Calculated properties

A Sc atom occupying a Zr lattice site (Sc_Zr) in Fe2 Zr1 [I41/amd, No. 141] (under -1.5% of biaxial strain in the (001) plane, 1 in 8) was studied in PET-OMat-S (machine-learned potential), where its substitution energy E_sub equals -0.1 eV.

Within r2SCAN+D3(BJ), S substituting for Se (site 2 of 4) in Hf2ZrSnSe8 [P2/m] (1 in 16) (remark: doubtful: it includes the strain energy of another functional's geometry) is found to have a substitution energy E_sub of -0.4 eV.

Within rMS-RPBEl, a Zn atom occupying an In lattice site (Zn_In) (4-fold site) in In2 Te3 [P1, No. 1] (1 in 14) (remark: doubtful: it includes the strain energy of another functional's geometry) is found to have a substitution energy E_sub of 0.4 eV.

Within GAM, Cd substituting for Al in Ca2AlO4 [I4/mmm] (1 in 5) (remark: doubtful: it includes the strain energy of another functional's geometry) is found to have a substitution energy E_sub of 6.7 eV.

Within HSE06, a Ca atom occupying a Sn lattice site (Ca_Sn) in Cu3 Sn1 [P63/mmc, No. 194] (1 in 6) (remark: doubtful: it includes the strain energy of another functional's geometry) is found to have a substitution energy E_sub of 0.5 eV.

Within optB88-vdW, an In atom occupying a Hg lattice site (In_Hg) in At2 Hg1 [P42/nmc, No. 137] (1 in 8) (remark: doubtful: it includes the strain energy of another functional's geometry) is found to have a substitution energy E_sub of -0.3 eV.

Within LDA, a Mo atom occupying a Ti lattice site (Mo_Ti) in Ir1 Sr1 Ti1 [P4/nmm, No. 129] (1 in 8) (remark: doubtful: it includes the strain energy of another functional's geometry) is found to have a substitution energy E_sub of 1.2 eV.

A Cd atom occupying an Al lattice site (Cd_Al) in Al1 Cr1 Cu1 [P4/nmm, No. 129] (1 in 8) was studied in PBEsol, where its substitution energy E_sub equals 1.5 eV.

A Te atom occupying a P lattice site (Te_P) (site 4 of 6) in As1 Ga7 P6 [Cm, No. 8] (1 in 12) was studied in r2SCAN (remark: doubtful), where its substitution energy E_sub equals 1.7 eV.

A Sc atom occupying a Ta lattice site (Sc_Ta) (site 2 of 2) in C4 Mo1 Ta4 V1 [P-1, No. 2] (1 in 12) was studied in PBEsol, where its substitution energy E_sub equals -0.2 eV.

Within r2SCAN, an I atom occupying a S lattice site (I_S) in La3 S1 Se2 [P-3m1, No. 164] (1 in 4) is found to have a substitution energy E_sub of 2.7 eV.

Tl substituting for Hg (site 1 of 3) in Cd2Hg5Te7 [I-4m2] (1 in 10) was studied in vdW-DF-C09 (remark: doubtful: it includes the strain energy of another functional's geometry), where its substitution energy E_sub equals 0.3 eV.

An Y atom occupying a Sc lattice site (Y_Sc) in Mg1 Sc2 Si2 [P4/mbm, No. 127] (1 in 12) was studied in r2SCAN, where its substitution energy E_sub equals 0.0 eV.

Within MS1, In substituting for Sn in SnSi3CGe3 [R3m] (1 in 4) (remark: doubtful: it includes the strain energy of another functional's geometry) is found to have a substitution energy E_sub of 0.2 eV.

A Ti atom occupying a Ca lattice site (Ti_Ca) (17-fold site) in Ca1 Si3 [I4/mmm, No. 139] (1 in 16) was studied in HSE06 (remark: doubtful: it includes the strain energy of another functional's geometry), where its substitution energy E_sub equals 1.5 eV.

A Br atom occupying a Te lattice site (Br_Te) (site 1 of 3) in a sheet of Pt4 S2 Se3 Te3 (1 in 6) was studied in SCAN+rVV10 (remark: doubtful: it includes the strain energy of another functional's geometry), where its substitution energy E_sub equals 0.2 eV.